Task: estimate the r2SCAN+rVV10 result for the (100) ordered In0.4Al0.6Sb surface (Imm2) (film thickness 8.9 Å).
Answer: valence band maximum below the vacuum level 5.02 eV

Task: estimate the r²SCAN result for the (010) CsVSSe2 surface (P-1) (film thickness 19.7 Å).
Answer: valence band maximum below the vacuum level 3.36 eV

Task: estimate the HSEsol result for the (110) ordered AgCl0.5Br0.5 surface (I-42d) (film thickness 4.2 Å).
Answer: valence band maximum below the vacuum level 7.00 eV

Q: What does r²SCAN give for the (11-20) ordered CaCuAs0.5Sb0.5 surface (P-6m2) (film thickness 4.3 Å)?
A: The valence band maximum below the vacuum level is 4.08 eV.

Q: What does GGA-PBEsol give for the (11-20) K4BeP2 surface (R-3m) (film thickness 5.5 Å)?
A: The valence band maximum below the vacuum level is 1.91 eV.

Task: estimate the AM05 result for the (10-11) yttrium orthoscandate surface (R-3) (film thickness 18.2 Å).
Answer: valence band maximum below the vacuum level 4.35 eV

Q: What does HISS give for the (100) Sr2MgSb2 surface (Cmc2_1) (film thickness 9.5 Å)?
A: The valence band maximum below the vacuum level is 4.05 eV.

Task: estimate the GGA-PBEsol result for the (001) surface of scheelite-type ScVO4 (I41/a) (5.3 Å film).
Answer: valence band maximum below the vacuum level 7.83 eV